## orthorhombic PbSi3C4 in Pmm2
PBEsol results
density: 5.900 g/cm³
mean distance to the nearest neighbour: 1.929 Å
lattice constant a: 3.216 Å
lattice constant b: 6.487 Å
lattice constant c: 4.580 Å
mean distance from the Pb site to its 4 nearest neighbours: 2.206 Å

## rutile TiO2, ε_biax = -1% in the (001) plane
PBEsol results
remark: doubtful
mean electron effective mass: 0.83 electron masses
measured: unstrained TiO2 (anatase, I41/amd): electron mass = 1 m_e (approximate)